CdHg2ZnS4 (P3m1), (11-20) surface, 6.1 Å film by PBEsol -> surface energy 0.32 J/m2
Zn3SSe2 (Cc, monoclinic) by HSE06 -> shortest distance between two atoms 2.357 Å
Ni2AgCuIn2 (11-20) surface (P3m1, trigonal), slab thickness = 4.3 Å by r2SCAN -> density of states within about 0.2 eV of the Fermi level 0.688 states/eV per atom
ScSnTe (P4/nmm, tetragonal) by r2SCAN -> lattice constant a 4.091 Å, lattice constant c 9.064 Å, density 6.378 g/cm³, mean distance to the nearest neighbour 2.980 Å, shortest distance between two atoms 2.892 Å
V2CS2 (R-3m, rhombohedral), point defect Bi_S, 1 of 14 replaced by HSE06+D3(BJ) (remark: doubtful: it includes the strain energy of another functional's geometry) -> substitution energy 0.96 eV
Ca2AgIn (Fm-3m), neutral In-on-Ag antisite, 32-atom cell, from the pure elements by HSE06 (remark: doubtful: it includes the strain energy of another functional's geometry) -> formation energy -0.49 eV
Hf5ZrVN7 (R3m, rhombohedral), point defect C_N (site 5 of 7), doped with 4.76% carbon by HSE06 -> largest spin moment on one atom 2.004 μB
Mg8YAg4 (C2/m, monoclinic), neutral point defect Mg_Ag, cell size N_atoms = 26 by HSE06 -> density of states within about 0.4 eV of the Fermi level 0.426 states/eV per atom
Hf3ZrBi2P2 (P3m1, trigonal), point defect Ta_Zr, 1 of 4 replaced by r2SCAN -> lattice constant a 3.838 Å, lattice constant c 13.33 Å, mean distance from the doped site to its 3 nearest neighbours 2.503 Å, change in volume per atom -0.860 %
CaV3O8 (C2/m) by PET-OMat-S (machine-learned potential) -> volume 14.1 Å³/atom
GaAl3P2Sb2 (0 1 0) surface (Cm, monoclinic), slab thickness = 6.2 Å by HSE06 -> theoretical smallest direct gap 0.874 eV
EuZn2Ge2 (I4/mmm, tetragonal) by HSE06 -> theoretical band gap 0.00 eV